DFT results

Calculations on the point defect Si$_{C}$ (next to 2 Nb, 3 Ta and 1 Ti) in Ta$_3$Nb$_2$TiC$_6$ (tantalum niobium titanium carbide) in #2 (1 of 12 replaced) with r2SCAN yield a substitutional energy of 3.67 eV.